Crystal, Space group, Functional, Mean atomic volume [Å^3/atom]
RbScSbH, P3m1, HSE06, 31.7